Within r²SCAN on HSE06 geometries, a Zr substitutional on Hf paired with interstitial Cu in m-HfO2 (charge +2, spin 1/2, about C1 symmetry, nucleus: O with 1 Cu at 1.90 Å and 3 Hf at 2.14 to 2.20 Å, 1.9 Å from the atom with the most spin, the lower in isotropic coupling's size of 2 such) is found to have an e²qQ/h for ¹⁷O of -3.52 MHz and an integrated spin magnetization in the atom's Voronoi volume of 0.105 electrons.